## wurtzite GaN, As$_{i}$ diffusion, path: the lowest for long-range travel within one plane, charge +3
r2SCAN meta-GGA results
remark: a rival form or path lies close; not checked against measurements
lowest principal value of the saddle's elastic dipole less the ground state's orientation average (positive if it expands the crystal): -15.0 eV
middle principal value of the saddle's elastic dipole less the ground state's orientation average (positive if it expands the crystal): 2.2 eV
highest principal value of the saddle's elastic dipole less the ground state's orientation average (positive if it expands the crystal): 14.6 eV

## interstitial O in amorphous InGaZnO$_{4}$ (cooling rate of 270 × 10¹² K/s), at a site where it rests at charge 0 as a peroxide ion, with O bonded to Zn at 1.91 Å, Zn at 1.98 Å, and O bonded to Ga at 1.91 Å, Zn at 2.16 Å, Fermi level at the conduction band minimum, against ½O2
r2SCAN meta-GGA results
remark: a learned potential made the glass; not checked against measurements, and a related check on crystals missed; one site in one model
formation energy (charge 0): 0.49 eV
formation energy (charge -2): -1.36 eV

## Si-N hydrolysis in Si(NH$_{2}$)$_{2}$(OH)-NHSiH$_{3}$ (SiN cluster model, aqueous, F⁻-assisted), 3 further explicit waters, etchant at 1 mol/L, associative path
PBE0-D3(BJ)/SMD//B3LYP-D4 results
remark: this method missed its lab check; the change with temperature is unreliable; ωB97M-V's Si-N barriers are far below those from measured etch rates
log10 of the Eyring rate per bond in s⁻¹ (80 °C, 1 mol/L of etchant): -0.2

## bare Rh(111), surface Rh atom (bonded to 9 Rh, and to Cl of the adsorbate; 0.1 Å above the adsorbate-free surface's top heavy atom) beside intact adsorbed HfCl4, coverage 1.01 per nm²
r2SCAN+rVV10 results
shortest bond length Rh-Rh: 2.67 Å
longest bond length Rh-Rh: 2.73 Å
bond length Rh-Cl (to the adsorbate): 2.41 Å

## hydroxylated α-cristobalite SiO$_{2}$(101) (single silanols, 4.9 OH/nm²), band of the antisymmetric C-H stretch of CH3 bonded to O (4 modes per cell) at the reacting site after the step O-H* + Si(nPr)(OMe)3 → O-Si(nPr)(OMe)2* + MeOH, 1.6 nm² cell
DFT (PBEsol) results
remark: the product may have lower forms
mean length of the stretching bonds: 1.102 Å

## gas-phase dissociative electron attachment e⁻ + InH(OMe) → In(OMe)⁻ + H
PBE0-D3(BJ)//ωB97X-D3(BJ) results
remark: not checked against measurements
thermochemical threshold energy at 0 K: 0.64 eV

## Si (Fd-3m, #227), Cu_i at the Lomer dislocation, Burgers vector 1/2⟨110⟩, line along ⟨110⟩, glide plane (001), core structure: 5/7 ring, one defect per 15.4 Å of line
dielectric-dependent r2SCAN hybrid on r2SCAN geometries results
remark: the same calculation in r2SCAN missed its lab check; the crystal between the cell's cores is strongly sheared
binding energy to the dislocation (positive if they attract, charge +1): 0.28 eV

## CH$_{3}$OH* dissociation to CH$_{3}$O* and H* on the Mo(110) surface at a Cp precoverage of 2.3 nm⁻², 1.75 nm² cell
RPBE//rev-vdW-DF2 results
remark: the barrier may be too high, as the path starts above the reactants' lowest state; the clean surface's cell may differ in width
energy of the transition state less that on the clean surface, both relative to the gas: 0.43 eV